* H-Si(100) (2×1, singly terminated dimer atoms) relative to a-SiO2 at a surface OH coverage of 4.1 nm⁻², initial uptake of MoCl5 after the inhibitor trimethoxy(propyl)silane (100 Pa; a layer with a one-molecule gap in each cell wherever it stays), p_precursor = 10 Pa: transition-state theory on rev-vdW-DF2//r²SCAN+rVV10 (no better than guessing on published processes) (remark: this method missed its lab check on sticking probabilities; first steps on ideal surfaces, not a film's selectivity; one patch of a glass that a learned potential made; the slab has a lower form; this approach missed its lab check on selectivity; uptake on SiO2 may be too low) base-10 logarithm of the ratio of uptake rates on H-passivated Si versus SiO2 at 250 °C -2.9, base-10 logarithm of the ratio of uptake rates on H-passivated Si versus SiO2 at 400 °C -2.1, base-10 logarithm of the ratio of uptake rates on H-passivated Si versus SiO2 at 550 °C -1.6